Computed values

Compound, Symmetry, Theory, Result
CuPd₃Sn₄Sr₂, P4̄m2, r2SCAN, n(Pd 4d) per atom summed over filled states 9.4; centre of gravity of the occupied Pd 4d states with respect to the Fermi energy -3.31 eV; n(Cu 3d) per atom summed over filled states 9.8; centre of gravity of the occupied Cu 3d states with respect to the Fermi energy -3.06 eV; n(Sn 5s) per atom summed over filled states 1.5; centre of gravity of the occupied Sn 5s states with respect to the Fermi energy -7.48 eV
CuMg, R3̄m, r2SCAN, density of states at the Fermi level 0.44 per eV per atom
Sc₃Te₄, Pbam, r2SCAN+rVV10, average QTAIM charge of Sc 1.61 e; average QTAIM charge of Te -1.21 e
Ir₄LiSi₃Th₂, P4̄m2, r2SCAN, mean imaginary part of the interband dielectric function from 800 to 2500 nm 25